Task: estimate the r²SCAN ΔSCF on r²SCAN+rVV10 geometries result for a surface Ru atom (bonded to 9 Ru, and to N of the adsorbate; 0.1 Å above the adsorbate-free surface's top heavy atom) beside intact adsorbed BuNH2 on clean Ru(0001) surface (surface coverage 0.99 nm⁻²) (remark: its lab check passed, but had no case like this).
Answer: EB(Ru 3d5/2) (EF = 0, calibrated to one experimental line) 279.83 eV, Ru 3d5/2 core-level shift with respect to the substrate line -0.16 eV, Ru 3d5/2 initial-state shift vs. the substrate line -0.14 eV and ΔBE_final(Ru 3d5/2) vs. substrate peak -0.02 eV

Q: What does PBEsol ΔSCF on r²SCAN+rVV10 geometries give for a surface Ru atom (bonded to H, 6 Al and 4 Ru, and to Si of the adsorbate; 0.2 Å above the adsorbate-free surface's top heavy atom) beside intact adsorbed SiH3 on bare (110) face of RuAl (surface coverage 1.00 nm⁻²) (remark: its lab check passed, but had no case like this; partly dissociated, with a bond stretched by over 18%; its calibration, in a metal, may not carry over; at best metastable, as a reacted form is lower)?
A: The EB(Ru 3d5/2) (EF = 0, calibrated to one experimental line) is 278.96 eV.